First-principles data

When Pca2_1 Hf0.5Zr0.5O2:(La,Ti) with 12.5% La and 6.25% Ti on the cation sublattice and 3.12% charge-compensating V_O on the O sublattice (stress-free, one quasi-random Hf13Zr13La4Ti2O62 cell) is calculated with PBEsol (remark: not checked against measurements), the Hill bulk modulus is 174 GPa and the Hill shear modulus is 74 GPa.

We ran PBEsol on polar orthorhombic HfO2 (space group Pca2_1) with 6.25% of the cations replaced by Si and 6.25% by Sn (stress-free, one quasi-random Hf28Si2Sn2O64 cell) (remark: not checked against measurements; the polar phase is strongly distorted; uncertain, as one strain is very soft) and found that its Hill bulk modulus is 136 GPa and its Hill shear modulus is 59 GPa.

We ran PBEsol on polar orthorhombic ZrO2 (space group Pca2_1) with 6.25% of the cations replaced by Ge and 6.25% by Ti (stress-free, one quasi-random Zr28Ge2Ti2O64 cell) (remark: not checked against measurements; uncertain, as one strain is very soft) and found that its Hill bulk modulus is 150 GPa and its Hill shear modulus is 80 GPa.

We ran HSE06 on polar orthorhombic (Pca21) ZrO2 with N on 1.56% of the anion sites and H on 1.56% of the anion sites (stress-free, Zr32O62NH cell) (remark: not checked against measurements) and found that its Hill bulk modulus is 211 GPa and its Hill shear modulus is 108 GPa.

When polar orthorhombic (Pca21) HfO2 with Y on 12.5% of the cation sites and Mo on 6.25% of the cation sites (stress-free, one quasi-random Hf26Y4Mo2O64 cell) is calculated with r²SCAN+rVV10 (remark: not checked against measurements), the Hill bulk modulus is 193 GPa and the Hill shear modulus is 102 GPa.

We ran r²SCAN+rVV10 on monoclinic (P21/c) HfO2 with Pr on 18.8% of the cation sites and compensating vacancies on 4.69% of the O sites (stress-free, one quasi-random Hf26Pr6O61 cell) (remark: not checked against measurements) and found that its Hill bulk modulus is 163 GPa and its Hill shear modulus is 78 GPa.

When tetragonal (P42/nmc) HfO2 with La on 12.5% of the cation sites, Si on 6.25% of the cation sites and compensating vacancies on 3.12% of the O sites (stress-free, one quasi-random Hf26La4Si2O62 cell) is calculated with r²SCAN+rVV10 (remark: not checked against measurements; the tetragonal cell is distorted, and is tetragonal only on average), the Hill bulk modulus is 190 GPa and the Hill shear modulus is 56 GPa.

We ran LDA on polar orthorhombic (Pca21) HfO2 with La on 6.25% of the cation sites and V on 6.25% of the cation sites (stress-free, one quasi-random Hf28La2V2O64 cell) (remark: not checked against measurements; uncertain, as one strain is very soft) and found that its Hill bulk modulus is 200 GPa and its Hill shear modulus is 91 GPa.

When polar orthorhombic HfO2 (space group Pca2_1) with 12.5% of the cations replaced by Sc and 6.25% by Mo (stress-free, one quasi-random Hf26Sc4Mo2O64 cell) is calculated with PBEsol (remark: not checked against measurements), the Hill bulk modulus is 189 GPa and the Hill shear modulus is 100 GPa.

We ran r2SCAN on Pca2₁ HfO2 with 18.8% Eu on cation sites, compensated by vacancies on 4.69% of O sites (stress-free, one quasi-random Hf26Eu6O61 cell) (remark: not checked against measurements; the polar phase is strongly distorted; a more distorted form of the stress-free polar phase is lower) and found that its Hill bulk modulus is 183 GPa and its Hill shear modulus is 72 GPa.

When Pca2₁ Hf0.5Zr0.5O2 with 6.25% Ag on cation sites, compensated by vacancies on 4.69% of O sites (stress-free, one quasi-random Hf15Zr15Ag2O61 cell) is calculated with r²SCAN+rVV10 (remark: not checked against measurements), the Hill bulk modulus is 199 GPa and the Hill shear modulus is 86 GPa.

We ran r²SCAN+rVV10 on tetragonal (P42/nmc) Hf0.5Zr0.5O2 with Sr on 3.12% of the cation sites and W on 3.12% of the cation sites (stress-free, one quasi-random Hf15Zr15SrWO64 cell) (remark: not checked against measurements) and found that its Hill bulk modulus is 184 GPa and its Hill shear modulus is 56 GPa.

We ran r²SCAN+rVV10 on polar orthorhombic HfO2 (space group Pca2_1) with 9.38% of the cations replaced by Al and 9.38% by V (stress-free, one quasi-random Hf26Al3V3O64 cell) (remark: not checked against measurements) and found that its Hill bulk modulus is 152 GPa and its Hill shear modulus is 76 GPa.

When Hf0.5Zr0.5O2 with the monoclinic P21/c structure and dual cation substitution by La (12.5%) and Mo (6.25%) (stress-free, one quasi-random Hf13Zr13La4Mo2O64 cell) is calculated with r²SCAN+rVV10 (remark: not checked against measurements; the monoclinic phase is strongly distorted), the Hill bulk modulus is 146 GPa and the Hill shear modulus is 62 GPa.

We ran r²SCAN+rVV10 on polar orthorhombic HfO2 (space group Pca2_1) with 6.25% of the cations replaced by Y and 3.12% by Mo (stress-free, one quasi-random Hf29Y2MoO64 cell) (remark: not checked against measurements) and found that its Hill bulk modulus is 214 GPa and its Hill shear modulus is 114 GPa.